Within rev-vdW-DF2, the reaction Mo(N(CH3)2)4* → Mo(CH3NCH2)(N(CH3)2)3* + H* on Si-terminated tetragonal MoSi2(112) (remark: this method puts whole depositions too far uphill) is found to have a reaction energy for separately adsorbed reactants and products of -1.74 eV.
the reaction SiF2I* → SiFI* + F* on Si-terminated C54-TiSi2(111) was studied in RPBE//rev-vdW-DF2 (remark: not checked against measurements), where its reaction energy for separately adsorbed reactants and products equals 0.33 eV.